Task: estimate the DFT (PBEsol) result for Ta3Te4(0001) (P63/m, No. 176) (film thickness 3.6 Å).
Answer: vacuum work function 4.1 eV

Task: estimate the AM05 result for the (001) surface of Ag2Zn3Ga2 (C2/m) (6.5 Å film).
Answer: vacuum work function 4.5 eV

Q: What does DFT (PBEsol) give for Ba5Ag(101) (P4/mmm, No. 123) (film thickness 8.1 Å)?
A: The vacuum work function is 2.4 eV.

Q: What does DFT (PBEsol) give for Sc6ZnTe2(10-10) (P-62m, No. 189) (film thickness 20.0 Å)?
A: The vacuum work function is 3.5 eV.

Task: estimate the DFT (PBEsol) result for the (110) surface of Cr3CN (Cmcm) (10.5 Å film).
Answer: vacuum work function 4.2 eV

Q: What does DFT (PBEsol) give for Ca3Ir2Zn3(001) (Cmcm, No. 63) (film thickness 7.4 Å)?
A: The vacuum work function is 4.0 eV.

Q: What does DFT (PBEsol) give for Pt8In(001) (I4/mmm, No. 139) (film thickness 5.9 Å)?
A: The vacuum work function is 5.6 eV.

Q: What does HSE06 hybrid DFT give for Ti4InGeC2(11-20) (P-6m2, No. 187) (film thickness 6.2 Å)?
A: The vacuum work function is 3.3 eV.

Task: estimate the DFT (PBEsol) result for Fe9Ge(010) (C2/m, No. 12) (film thickness 6.0 Å).
Answer: vacuum work function 4.9 eV

Task: estimate the HSE06 hybrid DFT result for a (010) film of Rh3CuZn2 (slab thickness ca. 13 Å, Miller indices {110} in the underlying cubic lattice, Ni substitution at the outermost Cu positions) (remark: doubtful).
Answer: vacuum work function 4.6 eV

Q: What does DFT (PBEsol) give for Pb2TaRuO6(11-20) (R-3, No. 148) (film thickness 11.3 Å)?
A: The vacuum work function is 4.5 eV.

Q: What does EV93 give for Rh4Co(110) (I4/m, No. 87) (film thickness 8.3 Å) (remark: doubtful)?
A: The vacuum work function is 4.0 eV.

Q: What does r2SCAN meta-GGA give for Ti3RhZn2(110) (P4mm, No. 99) (film thickness 8.8 Å)?
A: The vacuum work function is 4.5 eV.

Task: estimate the MS-B86bl result for SrCuGa2Al(100) (I-4m2, No. 119) (film thickness 10.5 Å).
Answer: vacuum work function 3.5 eV

Task: estimate the r2SCAN meta-GGA result for ordered InAs0.5Sb0.5(100) (P4/nmm, No. 129) (film thickness 11.3 Å).
Answer: vacuum work function 4.3 eV

Task: estimate the mTASK result for the (10-10) surface of Nb2PdAl3 (P63/mmc) (9.0 Å film).
Answer: vacuum work function 3.6 eV

Q: What does DFT (PBEsol) give for Ti2TaMn(110) (P4/mmm, No. 123) (film thickness 4.2 Å)?
A: The vacuum work function is 4.3 eV.

Task: estimate the HSE06 hybrid DFT result for Ca2Ni2Zn(100) (Immm, No. 71) (film thickness 4.1 Å) (remark: doubtful).
Answer: vacuum work function 3.1 eV

Task: estimate the r2SCAN+rVV10 result for Zr5NO2(100) (C2/c, No. 15) (film thickness 10.1 Å).
Answer: vacuum work function 3.3 eV

Q: What does vdW-DF2 give for Y5Bi4Se(110) (I4/m, No. 87) (film thickness 20.6 Å)?
A: The vacuum work function is 4.1 eV.

Q: What does WC give for Nb4AuAlC2(11-20) (P-6m2, No. 187) (film thickness 7.8 Å)?
A: The vacuum work function is 3.4 eV.

Q: What does HISS give for CaPd2NiGa4(10-10) (R-3m, No. 166) (film thickness 3.6 Å)?
A: The vacuum work function is 4.1 eV.

Q: What does DFT (PBEsol) give for the (11-20) surface of IrCo4Ni3 (P3m1) (6.3 Å film)?
A: The vacuum work function is 4.6 eV.

Q: What does DFT (PBEsol) give for PdAgO2(001) (P2/m, No. 10) (film thickness 14.0 Å)?
A: The vacuum work function is 5.5 eV.

Q: What does BEEF-vdW give for Ni3Fe(110) (P4/mmm, No. 123) (film thickness 3.5 Å)?
A: The vacuum work function is 4.9 eV.

Q: What does TASK give for a (110) film of YPd2Sn (ca. 7 Å thick, outermost palladium exchanged for nickel)?
A: The vacuum work function is 3.0 eV.

Q: What does vdW-DF3-opt1 give for MoNiAu2(110) (P4mm, No. 99) (film thickness 7.8 Å)?
A: The vacuum work function is 5.1 eV.

Task: estimate the r2SCAN meta-GGA result for Y4N3(11-20) (R-3m, No. 166) (film thickness 5.2 Å).
Answer: vacuum work function 2.7 eV

Q: What does HSE06 hybrid DFT give for RbPdF6(11-20) (R-3m, No. 166) (film thickness 3.9 Å)?
A: The vacuum work function is 9.8 eV.

Task: estimate the r2SCAN+SOC result for ordered W0.5Mo0.5Pt2(110) (P4/mmm, No. 123) (film thickness 7.8 Å).
Answer: vacuum work function 5.0 eV

Task: estimate the HSE06 hybrid DFT result for the (100) surface of Pt2NiZn (I4/mmm) (7.8 Å film).
Answer: vacuum work function 4.7 eV

Task: estimate the WC result for Au3Cu(0001) (P63/mmc, No. 194) (film thickness 11.7 Å).
Answer: vacuum work function 5.2 eV